Calculated properties

When Au<sub>5</sub>Pd<sub>6</sub>S (Immm, no. 71) is calculated with DFT (r2SCAN), the mean Bader basin volume V<sub>Bader</sub> of Pd is 14.9 Å3, the mean Bader basin volume V<sub>Bader</sub> of Au is 17.9 Å3 and the mean Bader basin volume V<sub>Bader</sub> of S is 13.4 Å3.
We ran r²SCAN+rVV10 on Hg5TeSe4 (P3m1) and found that its mean Bader basin volume V<sub>Bader</sub> of Hg is 27.8 Å3, its mean Bader basin volume V<sub>Bader</sub> of Te is 37.2 Å3 and its mean Bader basin volume V<sub>Bader</sub> of Se is 31.2 Å3.
We ran DFT (r2SCAN) on ZnRh<sub>4</sub>La<sub>2</sub>P<sub>3</sub> (P-4m2, no. 115) and found that its mean Bader basin volume V<sub>Bader</sub> of La is 19.6 Å3, its mean Bader basin volume V<sub>Bader</sub> of Rh is 17.6 Å3, its mean Bader basin volume V<sub>Bader</sub> of Zn is 12.3 Å3 and its mean Bader basin volume V<sub>Bader</sub> of P is 16.3 Å3.
When ThMgZn (P-62m) is calculated with DFT (r2SCAN), the mean Bader basin volume V<sub>Bader</sub> of Th is 29.3 Å3, the mean Bader basin volume V<sub>Bader</sub> of Mg is 8.4 Å3 and the mean Bader basin volume V<sub>Bader</sub> of Zn is 33.5 Å3.